First-principles data

- CH₂ClCH₂Cl⁺ → CH₂ClCHCl⁺ + H (gas phase), parent molecule: 1,2-dichloroethane: ωB97M-V//ωB97X-D3(BJ) (remark: not checked against measurements) dissociation energy at 0 K 1.66 eV
- the gas-phase dissociation La(SiH3)Cl2⁺ → La(SiH3)Cl + Cl⁺: ωB97M-V//ωB97X-D3(BJ) (remark: not checked against measurements) dissociation energy at 0 K 10.66 eV
- gas-phase dissociation GeEtCl2⁻ → GeEtCl + Cl⁻: ωB97M-V//ωB97X-D3(BJ) (remark: not checked against measurements) dissociation energy at 0 K 1.94 eV
- the gas-phase dissociation AlF2I⁺ → AlF2 + I⁺: ωB97M-V//ωB97X-D3(BJ) (remark: not checked against measurements) dissociation energy at 0 K 3.67 eV
- gas-phase dissociation B(SiMe3)Cl2⁺ → B(SiMe3)Cl⁺ + Cl: ωB97M-V//ωB97X-D3(BJ) (remark: not checked against measurements) dissociation energy at 0 K 2.53 eV
- the gas-phase dissociation SnMe(OH)⁻ → SnMe + OH⁻: ωB97M-V//ωB97X-D3(BJ) (remark: not checked against measurements) dissociation energy at 0 K 2.80 eV
- reaction SiOF(OH)⁺(g) → SiO(OH)(g) + F⁺(g): ωB97M-V//ωB97X-D3(BJ) (remark: not checked against measurements) dissociation energy at 0 K 12.84 eV
- gas-phase dissociation GeMe(NH2)⁺ → GeMe + NH2⁺: ωB97M-V//ωB97X-D3(BJ) (remark: not checked against measurements) dissociation energy at 0 K 6.71 eV
- the gas-phase dissociation ZnH(SH)⁺ → Zn(SH)⁺ + H: ωB97M-V//ωB97X-D3(BJ) (remark: not checked against measurements) dissociation energy at 0 K 1.91 eV
- SiH₂I⁺ → SiHI⁺ + H (gas phase): ωB97M-V//ωB97X-D3(BJ) (remark: not checked against measurements) dissociation energy at 0 K 3.63 eV
- the gas-phase dissociation GaOBr⁺ → GaO⁺ + Br: ωB97M-V//ωB97X-D3(BJ) (remark: not checked against measurements; unsure, as CCSD(T) disagrees) dissociation energy at 0 K 2.99 eV
- loss of I⁻ from gaseous SnClI₃⁻ to give SnClI₂: ωB97M-V//ωB97X-D3(BJ) (remark: not checked against measurements) dissociation energy at 0 K 2.03 eV
- gas-phase dissociation MnCp(OH)⁺ → Mn(OH) + Cp⁺: ωB97M-V//ωB97X-D3(BJ) (remark: not checked against measurements) dissociation energy at 0 K 3.90 eV
- gas-phase dissociation SiCl3(dmae)⁻ → SiCl3 + dmae⁻, dmae: 2-dimethylaminoethoxo: ωB97M-V//ωB97X-D3(BJ) (remark: not checked against measurements) dissociation energy at 0 K 3.65 eV
- removal of one neutral hydrogen atom from a free, rearranged HfH₃(SH)⁺ ion to leave HfH₂(SH)⁺: ωB97M-V//ωB97X-D3(BJ) (remark: not checked against measurements) dissociation energy at 0 K 1.59 eV
- GaHI⁺ → GaI⁺ + H (gas phase): ωB97M-V//ωB97X-D3(BJ) (remark: not checked against measurements) dissociation energy at 0 K 2.92 eV
- gas-phase dissociation EtSH⁺ → CH2CH2SH⁺ (rearranged) + H, parent molecule: ethanethiol: ωB97M-V//ωB97X-D3(BJ) (remark: not checked against measurements) dissociation energy at 0 K 1.73 eV
- gas-phase dissociation InH2(SMe)⁻ → InH2 + SMe⁻: ωB97M-V//ωB97X-D3(BJ) (remark: not checked against measurements) dissociation energy at 0 K 2.03 eV
- gas-phase dissociation SiMe(OEt)⁺ → SiMe⁺ + OEt: ωB97M-V//ωB97X-D3(BJ) (remark: not checked against measurements; a structure keeps a stray imaginary mode) dissociation energy at 0 K 3.67 eV
- gas-phase dissociation Te(OH)(OEt)⁻ → Te(OH)⁻ + OEt: ωB97M-V//ωB97X-D3(BJ) (remark: not checked against measurements; a structure keeps a stray imaginary mode) dissociation energy at 0 K 1.59 eV
- the gas-phase dissociation TaCl4(OCH2CF3)⁻ → TaCl4 + OCH2CF3⁻: ωB97M-V//ωB97X-D3(BJ) (remark: not checked against measurements) dissociation energy at 0 K 4.01 eV
- the gas-phase dissociation MnOCl⁺ (rearranged) → MnCl⁺ + O: ωB97M-V//ωB97X-D3(BJ) (remark: not checked against measurements; a ground state's spin is unsure) dissociation energy at 0 K 1.91 eV
- gas-phase dissociation GeMe2Cl2⁺ → GeMe2Cl⁺ + Cl: ωB97M-V//ωB97X-D3(BJ) (remark: not checked against measurements) dissociation energy at 0 K 1.08 eV
- AlF + NH₂⁺ product channel in the gas-phase dissociation of AlF(NH₂)⁺: ωB97M-V//ωB97X-D3(BJ) (remark: not checked against measurements) dissociation energy at 0 K 5.80 eV